compound  symmetry  system  method  remark  result
SnCd2GeO6  R3, no. 146  +0.8% biaxial strain parallel to (0001)  MACE-MPA-0 (machine-learned potential)  -  ΔE vs. the undeformed cell 1.562 meV/atom; mean in-plane stress σ∥ (positive = tensile) 2.447 GPa
TiGeSi  F222  +3% uniaxial strain along [001], other dimensions held  DFT (PBE)  doubtful  ΔE vs. the undeformed cell 13.92 meV/atom